Simulation summary

MoFe2Pt3 [P4/mmm]
functional: r²SCAN
average volume per atom: 14.3 A^3/atom